DFT results

We ran revPBE on the (110) surface of rock-salt InN (Fm-3m) (8.2 Å film) and found that its near-Fermi-level density of states (DOS, window half-width ≈ 0.2 eV) is 0.233 states/eV per atom.

When MgAl4 (C2/m) is calculated with GGA-PBEsol, the near-Fermi-level density of states (DOS, window half-width ≈ 0.2 eV) is 0.388 states/eV per atom.